r²SCAN+rVV10 predicts that MoO2F (space group P3121) has a mass per unit volume of 4.30 g/cm^3, a formation energy ΔEcp relative to the most competing phases of -42 meV per atom, a cohesion energy of 5.53 eV atom⁻¹ and a N(EF) of 0.30 per eV per atom.

r²SCAN+rVV10 predicts that diantimony pentasulfide (space group P21, No. 4) has a mass per unit volume of 3.44 g/cm^3, a formation energy ΔEcp relative to the most competing phases of 67 meV per atom and a cohesion energy of 3.16 eV atom⁻¹. In experiments on Sb2S5 (amorphous), the density is 4.12 g/cm³.

r²SCAN+rVV10 gives AgAuGa2Te4 (space group I-42m) a mass per unit volume of 6.62 g/cm^3, a cohesion energy of 3.12 eV atom⁻¹ and a N(EF) of 0.012 per eV per atom.

DFT-r2SCAN predicts that InBi (space group P4/mmm) has a mass per unit volume of 9.01 g/cm^3, a formation energy ΔEcp relative to the most competing phases of 181 meV per atom, a cohesion energy of 2.25 eV atom⁻¹ and a N(EF) of 0.53 per eV per atom.

DFT-PBEsol predicts that V2CTe (space group P63/mmc, No. 194) has a mass per unit volume of 7.49 g/cm^3 and a N(EF) of 0.93 per eV per atom.

DFT-r2SCAN predicts that Hf4CN3 (space group Pm-3m, No. 221) has a mass per unit volume of 13.53 g/cm^3, a formation energy ΔEcp relative to the most competing phases of 12 meV per atom, a cohesion energy of 7.72 eV atom⁻¹ and a N(EF) of 0.26 per eV per atom.

DFT-r2SCAN predicts that Sr3Hg3Sb4 (space group P2/m, No. 10) has a mass per unit volume of 6.64 g/cm^3, a formation energy ΔEcp relative to the most competing phases of 49 meV per atom, a cohesion energy of 2.37 eV atom⁻¹ and a N(EF) of 0.01 per eV per atom.

DFT (LDA) gives TiNb4Al (space group P4/mmm, No. 123) a mass per unit volume of 7.43 g/cm^3, a formation energy ΔEcp relative to the most competing phases of 78 meV per atom and a N(EF) of 0.94 per eV per atom.

r²SCAN+rVV10 gives TiRuP (space group P-62m) a mass per unit volume of 7.34 g/cm^3, a formation energy ΔEcp relative to the most competing phases of 12 meV per atom, a cohesion energy of 6.16 eV atom⁻¹ and a N(EF) of 0.90 per eV per atom.

DFT-r2SCAN predicts that TmYO2(O2) (space group Cm, No. 8) has a mass per unit volume of 7.12 g/cm^3 and a formation energy ΔEcp relative to the most competing phases of 9 meV per atom.

DFT-r2SCAN gives Cu2Ge2Te3 (space group R-3m, No. 166) a mass per unit volume of 6.65 g/cm^3, a formation energy ΔEcp relative to the most competing phases of 138 meV per atom and a cohesion energy of 3.17 eV atom⁻¹.

DFT-r2SCAN predicts that Ta3SbS6 (space group P-62m) has a mass per unit volume of 6.96 g/cm^3, a formation energy ΔEcp relative to the most competing phases of 58 meV per atom, a cohesion energy of 5.40 eV atom⁻¹ and a N(EF) of 0.09 per eV per atom.

DFT-r2SCAN gives Ca3MgTa2N6 (space group C2/m, No. 12) a mass per unit volume of 6.70 g/cm^3, a formation energy ΔEcp relative to the most competing phases of 16 meV per atom and a cohesion energy of 5.81 eV atom⁻¹.

DFT-r2SCAN predicts that stannite-type Cu2HgSnTe4 has a mass per unit volume of 6.56 g/cm^3, a formation energy ΔEcp relative to the most competing phases of 0 meV per atom, a cohesion energy of 2.76 eV atom⁻¹ and a N(EF) of 0.03 per eV per atom. When Cu2HgSnTe4 (I-42m) is measured, the density is 6.7539 g/cm³ (tetragonal, calculated from lattice parameters, X-ray diffraction).

DFT-r2SCAN gives Sr3C6F5 (space group P-6m2, No. 187) a mass per unit volume of 4.20 g/cm^3, a cohesion energy of 6.21 eV atom⁻¹ and a N(EF) of 0.122 per eV per atom.

DFT-r2SCAN gives Ti4NbO5 (space group C2/m) a mass per unit volume of 5.54 g/cm^3, a formation energy ΔEcp relative to the most competing phases of 62 meV per atom, a cohesion energy of 6.58 eV atom⁻¹ and a N(EF) of 0.41 per eV per atom.